Calculated properties

OH adsorbed on Ir(111) precovered with 6.8 CN per nm², 1.03 nm² cell by rev-vdW-DF2 (remark: the layer rearranges into a higher form than its reference, and a lower one may exist; the search may have missed a lower arrangement of the layer) → shortest adsorbate-to-substrate O–Ir bond distance 1.93 angstrom, O–H bond distance in the adsorbate 0.99 angstrom